According to vdW-DF3-opt1, the neutral $\mathrm{V_{Pd}}$ defect (site 3 of 4) in Mg$_2$MoPd$_9$ (space group P4/mmm) (48 atoms per supercell, pure elements as reference) (remark: doubtful: it includes the strain energy of another functional's geometry) has a formation energy of 1.64 eV.
According to r²SCAN, Ru$_4$Pd$_2$Ni$_2$Si$_5$Ge$_3$ (space group Cm) has a volume of 13.9 Å³ per atom.
According to r²SCAN+D3(BJ)-ATM, Ti$_5$O (space group C2/c) has a density of states within about 0.4 eV of the Fermi level of 0.761 states/eV per atom.
According to vdW-DF-cx, the (11-20) surface of BaZn2Al (space group R3m) (4.3 Å film) has a surface energy of 1.06 J/m².
According to LDA, Pd$_4$BiP (space group Cm) (remark: doubtful: it includes the strain energy of another functional's geometry) has a formation energy of -0.32 eV per atom.
According to r²SCAN+SOC, a (101) slab of gamma-CuTi-type TiAg (slab thickness = 8.1 Å) (remark: doubtful: it includes the strain energy of another functional's geometry) has a surface energy of 1.82 J/m².
According to r²SCAN, the (001) surface of Pt2Ni (space group I41/amd) (11.4 Å film) has a work function of 5.40 eV.
At the HSE06 level, the $\mathrm{Se_{N}}$ defect in Ti$_2$AlN MAX phase (1 out of 8) shows a density of states within about 0.4 eV of the Fermi level of 0.343 states/eV per atom.
According to PET-OMat-S (machine-learned potential), the (110) surface of NiAg8 (space group I4/mmm) (18.0 Å film) has a surface energy of 0.79 J/m².
According to MS-PBEl, the neutral $\mathrm{Sc_{Pt}}$ defect in Sc$_4$Pt$_2$AgZn (space group R-3m) (32 atoms per supercell, pure elements as reference) (remark: doubtful: it includes the strain energy of another functional's geometry) has a formation energy of 3.75 eV.
According to PET-OMat-S (machine-learned potential), the neutral $\mathrm{V_{Te}}$ defect (next to 1 Sc, 3 Tl and 2 Y) in YScTl$_2$Te$_4$ (space group P2/m) (32 atoms per supercell, pure elements as reference) has a formation energy of 3.14 eV.
At the rMS-RPBEl level, La$_2$Rh$_2$In$_3$ (space group C2/m) shows a density of states within about 0.4 eV of the Fermi level of 0.626 states/eV per atom.
According to PET-OMat-S (machine-learned potential), Sc$_3$NiPtCu$_3$ (space group P-62c) has a formation energy of -0.48 eV per atom.
At the PBEsol level, Sr$_4$CaBi$_2$O$_2$ (space group P4/mmm) shows an elastic constant C33 of 90.45 GPa, an elastic constant C44 of 28.76 GPa, a highest zone-centre vibration of the computed cell of 412.3 cm⁻¹, an energy of mixing from Sr5Bi2O2 and Ca5Bi2O2 in the P4/mmm structure of -14.02 meV/atom, a Poisson's ratio (Hill average) of 0.250 and a longitudinal speed of sound in a polycrystal of 3.863 km/s.
At the HSE06 level, the (010) surface of Ca3Ga2Ge2 (space group Immm) (6.7 Å film) shows a computed band gap of 0.00 eV.
According to MACE-MPA-0+D3(BJ) (machine-learned potential), Li4Sn2SO5 (space group Cm) has a volume of 13.2 Å³ per atom.
According to HSE12s, the $\mathrm{Cl_{Se}}$ defect (3-fold site) in Chevrel-phase SrMo$_6$Se$_8$ (1 out of 16) has a density of states within about 0.4 eV of the Fermi level of 0.293 states/eV per atom.
At the vdW-DF2 level, a neutral Zr-on-Pt antisite (next to 6 Te) in ZrPt2S2Te4 (space group P3m1) (36-atom cell) shows a density of states within about 0.4 eV of the Fermi level of 0.344 states/eV per atom.
At the r²SCAN level, the $\mathrm{Ag_{Pd}}$ defect in V$_2$CoPd (space group P4/mmm) (1 out of 8) shows a lattice constant a of 2.610 Å, a lattice constant c of 7.458 Å, a mean distance from the doped site to its 12 nearest neighbours of 2.726 Å and a change in volume per atom of 0.534 %.
According to PBEsol, Zn$_3$HgV$_4$O$_{14}$ (space group C2) (remark: doubtful: the cell and its end members may not have kept one structure) has an energy of mixing from Zn2V2O7 and Hg2V2O7 in the C2/m structure of 8.142 meV/atom.
According to HSE06, HfSnS$_3$Se (space group Imm2) has a volume of 24.5 Å³ per atom.
According to r²SCAN, a (110) slab of half-Heusler MgCuSb (slab thickness = 10.9 Å) has a density of states within about 0.2 eV of the Fermi level of 0.149 states/eV per atom.
At the HSE06 level, a (10-10) slab of Ni$_2$AgIn (space group P-3m1) (slab thickness = 14.6 Å) shows a work function of 4.00 eV.
According to r²SCAN+D3(BJ), Zr$_2$TiS$_6$ (space group C2/m) has a formation energy of -1.77 eV per atom.
At the PBEsol level, a (100) slab of SrMgZnGe$_2$ (space group I-4m2) (slab thickness = 6.6 Å) shows a surface energy of 0.94 J/m².
At the HISS level, YZrP$_2$ (space group R-3m) shows a density of states within about 0.4 eV of the Fermi level of 0.296 states/eV per atom.
At the HSE06 level, the $\mathrm{S_{As}}$ defect in In$_3$AlAsSb$_3$ (space group P3m1) (1 out of 4) shows a density of states within about 0.4 eV of the Fermi level of 0.087 states/eV per atom.
At the SevenNet-0+D3(BJ) (machine-learned potential) level, a (11-20) slab of YLuO$_3$ (space group R3c) (slab thickness = 5.7 Å) shows a surface energy of 1.44 J/m².
At the HSE06 level, a (110) slab of wurtz-stannite Li$_2$CdGeS$_4$ (slab thickness = 10.2 Å) shows an electron affinity of 2.87 eV.
At the LDA level, the $\mathrm{O_{F}}$ defect in rutile magnesium fluoride (space group P4$_2$/mnm) (-1% biaxial strain in the (001) plane, 1/16 doping) shows a net spin moment of the cell of 1 μB and a largest spin moment on one atom of 0.850 μB.
According to r²SCAN+D3(BJ), a 2D sheet of In$_8$Te$_3$Se$_3$S$_2$ (remark: doubtful: it includes the strain energy of another functional's geometry) has a formation energy of -0.54 eV per atom.
At the r²SCAN level, the $\mathrm{Pt_{Pd}}$ defect (site 1 of 3) in Mg$_2$Pd$_8$Zn (space group P4/mmm) (1 out of 32) shows a substitution energy of -0.20 eV.